Calculated properties

tetragonal ordered LiCl$_{0.5}$I$_{0.5}$ (space group I-42d, tetragonal), -3% biaxial strain in the (001) plane by PBEsol → static dielectric constant 5
tetragonal Ag$_{2}$ScInS$_{4}$ (space group I-4, tetragonal) by r²SCAN → static dielectric constant 9
rhombohedral K$_{3}$AuSe$_{2}$ (space group R-3c, rhombohedral) by r²SCAN → static dielectric constant 6
rhombohedral LuCoH$_{6}$ (space group R-3m, rhombohedral), +2.25% biaxial strain in the (0001) plane, other dimensions held by PBEsol → static dielectric constant 79
triclinic CdInAlSe$_{3}$Te (space group P1, triclinic), +3.6% uniaxial strain along [100], other dimensions held by PBEsol (remark: doubtful) → static dielectric constant 11
rhombohedral La$_{6}$MoO$_{12}$ (space group R-3, rhombohedral) by r²SCAN → static dielectric constant 31
monoclinic Zn$_{2}$SO (space group Pm, monoclinic) by PBEsol (remark: doubtful) → static dielectric constant 11
cubic FrRbTiCl$_{6}$ (space group F-43m, cubic) by PBEsol → static dielectric constant 8
rhombohedral thallium hexafluoroarsenate (space group R-3, rhombohedral), +1.5% biaxial strain in the (11-20) plane by r²SCAN → static dielectric constant 10
zircon-type lutetium orthovanadate (space group I4$_{1}$/amd, tetragonal), at 6 GPa by PBEsol → static dielectric constant 11
orthorhombic calcium orthostannate (space group Pbam, orthorhombic) by r2SCAN+D3(BJ)-ATM → static dielectric constant 11
monoclinic Rb$_{3}$Sc$_{3}$Te$_{4}$Se$_{2}$ (space group C2/m, monoclinic) by r²SCAN → static dielectric constant 14
tetragonal CsRbTe (space group P4/nmm, tetragonal), -1.5% biaxial strain in the (001) plane by r²SCAN → static dielectric constant 6
monoclinic KAgC$_{2}$N$_{2}$ (space group C2/m, monoclinic) by PBEsol → static dielectric constant 4
rhombohedral AlRhF$_{6}$ (space group R-3, rhombohedral) by r²SCAN → static dielectric constant 5
tetragonal Ca$_{2}$OTe (space group P4/nmm, tetragonal) by PBEsol → static dielectric constant 14
monoclinic ordered Cs$_{0.5}$Rb$_{0.5}$GeF$_{3}$ (space group Pm, monoclinic) by PBEsol → static dielectric constant 6
orthorhombic Rb$_{3}$TaSe$_{2}$Po$_{2}$ (space group Fmm2, orthorhombic) by PBEsol → static dielectric constant 8
tetragonal ordered SrBr$_{1.5}$Cl$_{0.5}$ (space group P-4m2, tetragonal) by PBEsol → static dielectric constant 9
Sc2BiSb5S12 (space group P1) by r²SCAN → static dielectric constant 28
cubic CsKRbIrH$_{6}$ (space group F-43m, cubic) by LDA → static dielectric constant 9
monoclinic ordered CdSnS$_{1.5}$Se$_{0.5}$ (space group Cm, monoclinic) by r²SCAN → static dielectric constant 38
Y2CN2O2 (space group P-3m1) by PBEsol → static dielectric constant 11
brookite titania (space group Pbca, orthorhombic), +1.6% uniaxial strain along [001], other dimensions held by r2SCAN+D3(BJ)-ATM → static dielectric constant 66 [experimental value: unstrained TiO2 (brookite, Pbca): static permittivity = 78 (298 K, at 1 MHz)]
monoclinic Pb$_{2}$Ti$_{3}$O$_{8}$ (space group C2/m, monoclinic), +1.5% biaxial strain in the (010) plane by PBEsol → static dielectric constant 69
InGa3Al2N6 (space group P-4m2) by PBEsol → static dielectric constant 11
KLuSe2 (space group P-3m1) by PBEsol → static dielectric constant 13
rhombohedral Be$_{2}$CdZn$_{2}$S$_{5}$ (space group R3m, rhombohedral) by PBEsol → static dielectric constant 9
monoclinic ordered K$_{0.5}$Rb$_{0.5}$AlS$_{2}$ (space group Pm, monoclinic) by r2SCAN+D3(BJ) (remark: doubtful: it relaxed to a cell whose proportions differ from the given one's by over 8%) → static dielectric constant 7
GeSn2C3 (space group P3m1) by r²SCAN → static dielectric constant 12
tetragonal Cu$_{2}$GaBTe$_{4}$ (space group I-4, tetragonal), +1% uniaxial strain along [100] by r²SCAN (remark: doubtful) → static dielectric constant 13
MgCd2Be2Te5 (space group I-4m2) by r²SCAN → static dielectric constant 9